antifluorite magnesium methanide, +0.75% (110) biaxial strain | AK13 | relative permittivity ε_r (electronic contribution, averaged over directions) 8.008 | long-wavelength refractive index n_∞ averaged over polarisation directions 2.830
monoclinic ordered LiAgSe0.5S0.5 (space group No. 6) | PBEsol (remark: doubtful) | relative permittivity ε_r (electronic contribution, averaged over directions) 7.114 | long-wavelength refractive index n_∞ averaged over polarisation directions 2.667
orthorhombic ordered Mg0.5Cd0.5Se0.5Te0.5 (space group No. 24) | PBEsol (remark: doubtful) | relative permittivity ε_r (electronic contribution, averaged over directions) 6.516 | long-wavelength refractive index n_∞ averaged over polarisation directions 2.553
monoclinic SrCaSn3O8 (space group No. 8) | r2SCAN+D3(BJ)-ATM | relative permittivity ε_r (electronic contribution, averaged over directions) 3.434 | long-wavelength refractive index n_∞ averaged over polarisation directions 1.853